otherwise clean GaN(11-20), reaction H2(g) + CH3* → H* + CH4(g) (exchange with a surface group; the molecule's H atom bonds to the surface group's C atom, and the rest of the molecule stays on the surface) at a surface Ga atom, a neighbouring N bears H, 1.14 nm² cell by HSE06-D3(BJ)//r2SCAN+rVV10 (remark: not checked against measurements) → saddle-point energy relative to the separated reactants 1.11 eV, reverse barrier from the adsorbed products 1.18 eV
tricarbonyl(1,3-cyclohexadiene)ruthenium adsorbed on TiN(111), with a full layer of NH in the places of the next N, coverage 1.08 per nm², intact by r2SCAN+rVV10 (remark: an idealized termination) → Q_Bader(adsorbate), net -0.02 e, adsorption-induced work function change 0.26 eV
clean Pt(111) surface, MoO2Cl2 adsorbed on a full inhibitor layer of trimethoxy(propyl)silane (bound by Si(nPr)(OMe)3 → SiC6H15O3* + ½ H2; 1.8 per nm²), less one molecule per cell,, 1.67 nm² cell, gas at 10 Pa by transition-state theory on r2SCAN+rVV10 (remark: not checked against measurements; with estimated vibrations) → lg θeq for molecular adsorption at 400 °C, with no reactions considered 0.0
pyridine adsorbed on hydroxylated monoclinic HfO2(-111), with 2.3 terminal OH, 2.3 bridging OH and 2.3 H2O per nm², coverage 0.76 per nm², intact by r2SCAN+rVV10 → deformation energy of the substrate 0.25 eV, ΔE_def of the adsorbate 0.02 eV, interaction energy of the deformed adsorbate and surface -1.52 eV, nonlocal dispersion component of E_ads -0.37 eV
Sc-doped anatase TiO2 with 4 Sc substituting for Ti and 2 oxygen vacancies per 8 formula units, lowest arrangement found, stress-free, space group C2/m, the ideal anatase cell's axes a ≤ b, single domain at 0 K and fixed strain by LDA (remark: the same calculation in r2SCAN+rVV10 missed its lab check; the anatase cell is partly reconstructed) → static relative permittivity εr (lowest principal value) 12.6, second-largest principal static dielectric constant 13.5, static dielectric constant εs (largest principal component) 20.0
CH3Br on the (321) surface of molybdenum by r2SCAN+rVV10//rev-vdW-DF2 (remark: the same calculation in rev-vdW-DF2 missed its lab check) → E_ads (negative if bound) -1.17 eV, formation energy (gas-phase references: CH4, HBr, H2) -0.33 eV
reaction cyclo[CH2CH2CH2CH2CH]* → cyclo[CH2CH2CH2CHCH]* + H* on Si-terminated hexagonal MoSi2(10-11) by rev-vdW-DF2 → TS C···H distance (bond cleavage) 1.68 angstrom, abs(ν_imag) at the TS, rigid slab 714 cm⁻¹, net atomic Bader charges summed over the adsorbate in the transition state -0.97 e, ZPE(TS) − ZPE(reactant state) -0.19 eV
In4AsP3 [P-43m, no. 215], H interstitial (H_i), an ordered alloy by r2SCAN+rVV10 with HSE06 band edges (remark: a charge may not be stable; a lower state may be missing) → (+/-) thermodynamic transition level above the valence band edge 1.04 eV, (+/-) thermodynamic transition level below the conduction band edge 0.11 eV